With r2SCANh, we obtain for Pd substituting for Ti in LiNbO3-type MgTiO3 in R3c (1 in 8) a theoretical maximum bandgap in the neighbourhood of the Fermi energy of 3.033 eV and a theoretical ε(lowest unoccupied) − ε(highest occupied) of 3.033 eV. Experiment gives undoped MgTiO3 (R-3) a band gap of 3.7 eV (298 K).
Calculations on an iridium substitutional on tungsten (IrW) in tetragonal WO3 in P4/ncc (1 in 8) with DFT (r2SCAN) (remark: doubtful: the moment doesn't fit the electron count, so bands are partly filled on this k-mesh) yield a net spin magnetic moment per cell of 2.778 μB and a maximum atom-resolved spin moment of 0.942 μB.
With DFT-PBEsol, we obtain for a (110) slab of Cl2 I4 Rb2 Tc1 in C2/m (12.2 Å film) a surface energy σ of 0.06 J/m2.
With MS1, we obtain for a neutral S vacancy in Ca4Sb2S in I-42d (28-atom cell, from the pure elements) (remark: doubtful: it includes the strain energy of another functional's geometry) a defect formation energy of 4.43 eV.
With hybrid DFT (HSE06), we obtain for a tin substitutional on aluminum (SnAl) in Al2 Sc9 Zr1 in P4/mmm (1 in 4) a N(E) within ~0.4 eV of E_F of 0.966 states/eV per atom.
With DFT-PBEsol, we obtain for a (110) slab of Cr4 W1 in I4/m (4.6 Å film) a surface energy σ of 3.78 J/m2.
Calculations on Al3 As1 P1 Sb1 in C2221 with DFT-PBEsol (remark: doubtful) yield a CBM effective mass of 0.30 m_e.
Calculations on MnCd7As16 in C2 (far pair) with DFT-PBEsol yield a theoretical ε(lowest unoccupied) − ε(highest occupied) of 0.049 eV.
With DFT (LDA), we obtain for a (010) slab of Ga6 P5 Sb1 in Cm (5.9 Å film) a workfunction of 5.00 eV.
With DFT (r2SCAN), we obtain for a silicon substitutional on oxygen (SiO) (4-fold site) in orthorhombic YTiO3 (1 in 24) a net spin magnetic moment per cell of 6 μB and a maximum atom-resolved spin moment of 0.629 μB.
With DFT (LDA), we obtain for an iron substitutional on gallium (FeGa) in Al1 Ga2 N4 Sc1 in Cmmm (1 in 8) a net spin magnetic moment per cell of 1 μB and a maximum atom-resolved spin moment of 0.969 μB.
With DFT-PBEsol, we obtain for Mn substituting for Fe in CrFePt6 in P4/mmm (1 in 4) a N(E) within ~0.4 eV of E_F of 1.141 states/eV per atom, a near-E_F spin polarization of 17.96 %, a net spin magnetic moment per cell of 28.07 μB and a maximum atom-resolved spin moment of 3.747 μB.